Simulation summary

- Ti2HfBi (P4/mmm), on the lattice of Ti2TaBi: DFT-HSE06 density of states within about 0.2 eV of the Fermi energy 0.652 states/eV per atom, mean Fermi speed 3.418 10⁵ m/s
- PdScSi (P-62m): r2SCAN+rVV10 density of states within about 0.2 eV of the Fermi energy 0.522 states/eV per atom